In2SiSTe2 (Fmm2)
functional: WC
density of states within about 0.4 eV of the Fermi energy: 0.433 states/eV per atom

TiGeO4 (P21/c)
functional: PBEsol
total energy with respect to the I-4m2 structure: 1.00 meV/atom

Sn2GePb9 (P3m1)
functional: r2SCAN
ΔE_f: 0.2 eV/atom

Ga4AlBN6 (R3), P = 2 GPa
functional: PBEsol
calculated direct band gap: 2.745 eV

CoWMo6 (C2/m)
functional: r2SCAN
remark: not the ground state
calculated VBM–CBM gap: 0.0 eV

Mg2C (Fm-3m)
functional: vdW-DF-cx
volume per atom: 14 Å^3/atom

KSnFI2 (P21/m), +3% (001) biaxial strain
functional: HSE06+D3(BJ)
calculated direct band gap: 3.022 eV
ΔE vs. the undeformed cell: 4.691 meV/atom
average in-plane normal stress (+ tensile, − compressive): 0.780 GPa

NaGeAs (P3m1)
functional: PBEsol
remark: doubtful: the gap is so narrow that the bands may be inverted
m_h* (harmonic average over directions): 0.387 m₀

SrNiZnGa (R3m)
functional: BEEF-vdW
wavenumber of the lowest-lying optical phonon at the Brillouin zone centre (negative if imaginary): 76.44 cm-1

ZnCdO2 (P-4m2)
functional: PBE0-1/3
remark: doubtful: it includes the strain energy of another functional's geometry
formation energy referenced to the F-43m phases of ZnO and CdO: 28.09 meV/atom

BiSbSe2Te (Cm)
functional: HISS
calculated VBM–CBM gap: 0.7 eV
measured: BiSbSe2Te (phase not stated): band gap 0.3 eV (single crystal, approximate, bulk gap of topological insulator)

Ba2Ca2Zn2BiAs3 (Cm)
functional: PBEsol
volume per atom: 28 Å^3/atom

Ga5P3Sb2 (R3m), uniaxial strain ε = +0.8% along [11-20]
functional: HSE06
volume per atom: 24 Å^3/atom

CaMg2Ag2 (I4/mmm), (100) plane strained biaxially by +2%, remaining dimensions unchanged
functional: HSE06
density of states within about 0.2 eV of the Fermi energy: 0.408 states/eV per atom
ΔE vs. the undeformed cell: 4.902 meV/atom
average in-plane normal stress (+ tensile, − compressive): 1.563 GPa

Au4Ag3 (I4/mmm)
functional: PBEsol
ΔE_f: 0.0 eV/atom

RuCuIn (P4/nmm)
functional: r2SCAN
ΔE_f: 0.1 eV/atom

Cu2CdSiSe3Te (Cm)
functional: r2SCAN
electron effective mass m*: 0.10 m₀

hexagonal niobium diboride
functional: PBEsol+SOC
density of states within about 0.2 eV of the Fermi energy: 0.333 states/eV per atom
avg. Fermi velocity v_F: 8.316 10⁵ m/s

SrIn2I4 (C2/m), (010) plane strained biaxially by -2.4%, remaining dimensions unchanged
functional: r²SCAN+rVV10
ΔE vs. the undeformed cell: 4.778 meV/atom
average in-plane normal stress (+ tensile, − compressive): -0.833 GPa

RuGaGe (F-43m)
functional: HSE06
wavenumber of the lowest-lying optical phonon at the Brillouin zone centre (negative if imaginary): 176.4 cm-1

ScPt2Ni (P4/mmm)
functional: r2SCAN
net magnetization: 0.2 Bohr magnetons per atom

Zr4AlAsN2 (P-6m2)
functional: r2SCAN
density: 6.348 g/cm3
average nearest-neighbor distance: 2.433 Å
unit-cell parameter a: 3.349 Å
cell length c: 13.32 Å
average Zr-site bond length (3 nearest neighbors): 2.296 Å

Ga4N3As (P3m1), +3% biaxial strain in the (10-10) plane
functional: GFN1-xTB (tight binding)
ΔE vs. the undeformed cell: 12.73 meV/atom
average in-plane normal stress (+ tensile, − compressive): 4.246 GPa

Sc2ZrAuCu2Al3 (Amm2)
functional: PBEsol
Debye temperature from elastic constants: 359.1 K